DFT results

HgGa4P4Se in R3m by PBEsol+D3(BJ) (remark: doubtful: it includes the strain energy of another functional's geometry) → formation energy -0.3 eV per atom
trigonal CaInGeH in P3m1, No. 156 by r²SCAN → formation energy -0.4 eV per atom
Mg4ScAg3 in Im-3m by SevenNet-l3i5 (machine-learned potential) → formation energy -0.1 eV per atom
Ta2W2MoN5 in P3m1 by PET-OMat-S (machine-learned potential) → formation energy -0.6 eV per atom
PbCd4Se5 in Imm2 by PBEsol+D3(BJ) → formation energy -0.4 eV per atom
tetragonal titanium diantimonide in P4/nmm, No. 129 by TPSS → formation energy -0.3 eV per atom
orthorhombic CsRbPdH₄ in Pmmm, No. 47 by SevenNet-l3i5 (machine-learned potential) → formation energy -0.3 eV per atom
orthorhombic Cs₂KMoBr₃F₃ in Fmm2, No. 42 by PBEsol → formation energy -2.0 eV per atom
Sc2TeS in R-3m by r²SCAN+rVV10+SOC → formation energy -1.8 eV per atom
Hg3ZnSTe3 in R3m by PET-OMAD-S (machine-learned potential) → formation energy -0.2 eV per atom
hexagonal RbNaS in P6̄m2, No. 187 by HSE06 (remark: doubtful: it includes the strain energy of another functional's geometry) → formation energy -1.0 eV per atom
cubic PdCu₇ in Fm3̄m, No. 225 by MACE-MPA-0 (machine-learned potential) → formation energy 0.0 eV per atom